Computed values

## amorphous InGaZnO4 of low density (5.24 g/cm³), Zn atom (neighbours O at 1.93, 2.03 and 2.05 Å; H at 1.69 Å; nearest metal Zn at 3.06 Å; 1.69 Å from the defect) at interstitial H (charge -1; as H on metal; nearest metals Zn at 1.7 Å, Zn at 1.8 Å, In at 3.1 Å, In at 3.4 Å and Zn at 3.7 Å)
LAK ΔSCF on r2SCAN geometries results
remark: not checked against measurements; a learned potential made the glass; the structure isn't a minimum in HSE06; usually not the lowest form at this charge; includes a lasting rearrangement of the glass; without the cell's charged background, about 0.2 eV higher per unit of positive charge
Zn 2p core-level shift (CLS) from the mean Zn binding energy in the pristine film: 0.40 eV